Simulation summary

r²SCAN predicts that Ru substituting for Al at the Σ5 (310)[001] symmetric tilt grain boundary in CsCl-type IrAl (one solute atom per 0.85 nm²) (remark: not checked against measurements) has a segregation energy from a substitutional site in bulk IrAl (negative if bound) (most stable site) of -1.62 eV.